First-principles data

Formula & Space group & System & Theory & Result \\
\hline
Pt3PdGe2Si2 & Pm & at 4 GPa & DFT (LDA) & electronic DOS in a window of about ±0.2 eV centered on the Fermi energy 0.239 states/eV per atom \\
ordered AlP0.5As0.5 & Pm & - & GFN1-xTB (tight binding) & Debye temperature (elastic) 391.9 K \\